First-principles data

We ran HSE06 on r²SCAN+rVV10 geometries on perovskite SrTiO3 with 1 La for Sr and 1 Al for Ti in 4 formula units (lowest arrangement found, stress-free) (remark: not checked against measurements) and found that its energy with respect to 0.75 SrTiO3 + 0.25 LaAlO3 in their perovskite phases is 43.8 meV per formula unit.
We ran LAK + Boltzmann transport with a constant relaxation time on Li2AuGe (lithium gold germanide) (F-43m) (relaxed using the r2SCAN functional) (remark: the same calculation in r2SCAN missed its lab check on Hall coefficients for a constant mean free path) and found that its ordinary Hall coefficient R0 in the weak-field limit at 295 K (negative for electron-like carriers) is 1.91 ×10⁻¹⁰ m³/C.